## hexagonal SrPd5 (space group P6/mmm)
AM05 results
density of states within about 0.4 eV of the Fermi level: 0.866 states/eV per atom

## Pd (space group Fm-3m), Ag substituting for Pd, 12.5% Ag
DFT-PBE results
remark: doubtful
density of states within about 0.4 eV of the Fermi level: 1.339 states/eV per atom

## monoclinic ordered WS0.75Te1.25 (space group Pm), Ta(W) (site 3 of 4), 25% Ta
r2SCAN+rVV10 results
density of states within about 0.4 eV of the Fermi level: 0.316 states/eV per atom

## TaWTe4 (space group P-6m2), Br substituting for Te (next to 3 W), under -3% of biaxial strain in the (0001) plane, 6.25% Br
DFT (LDA) results
remark: doubtful: the cells may differ in a second way, such as a distortion that only some of them made, so their differences needn't come from the stated change
density of states within about 0.4 eV of the Fermi level: 0.456 states/eV per atom

## orthorhombic Si4C3Ge (space group Amm2), P(Ge), 1 in 4
DFT-r2SCAN results
density of states within about 0.4 eV of the Fermi level: 0.085 states/eV per atom

## rhombohedral Mo2CrN3 (space group R32)
MS2 results
density of states within about 0.4 eV of the Fermi level: 0.597 states/eV per atom

## AlB2 (space group P6/mmm)
revPBE results
remark: doubtful
density of states within about 0.4 eV of the Fermi level: 0.107 states/eV per atom

## Pt3Ni5Si8 (space group Cm)
optB88-vdW results
density of states within about 0.4 eV of the Fermi level: 0.312 states/eV per atom